[transition-state theory on rev-vdW-DF2//r²SCAN+rVV10 (no better than guessing on published processes)] uncovered Cu(111) compared with a SiOCH surrogate, methylated amorphous SiO₂ carrying 2.8 Si-bound CH₃ and 1.4 OH per nm², initial uptake of bis(ethylcyclopentadienyl)ruthenium after the inhibitor hexanethiol (100 Pa; a full layer wherever it stays), P_prec = 10 Pa (remark: this method missed its lab check on sticking probabilities; first steps on ideal surfaces, not a film's selectivity; one patch of a glass that a learned potential made; the slab may have a lower form; this approach missed its lab check on selectivity; uptake on Cu(111) is rough; uptake on SiOCH may be too high): log10 of the relative uptake rate on Cu(111) versus SiOCH at 250 °C = -40.3